Calculated properties

Compound	Symmetry	System	Functional	Result
orthorhombic Li$_2$Si	Pnma, orthorhombic	-	DFT-r2SCAN	second-largest principal plasma energy ħω_p as a fraction of the largest 0.58; solar absorptance α$_s$ (flat surface) 49 %; light transmittance τ$_v$ of a layer of thickness 10 nm under daylight illumination 44 %; plasmonic FOM (−Re ε/Im ε) at 532 nm 0.00; reflectance at 532 nm 44 %; polarization-dependent reflectance difference (532 nm) 48 points
tetragonal CsCdP	I4$_1$/acd, tetragonal	-	DFT-HSE06	calculated bandgap energy 1.36 eV
orthorhombic ZnPt$_3$O$_7$	Pnma, orthorhombic	-	DFT-r2SCAN	modulus of elasticity in shear 35.3 GPa; Young's modulus E 93.6 GPa
Pb3Th5O4	P4/mmm	(103) surface	DFT-r2SCAN	surface formation energy 0.91 J m⁻²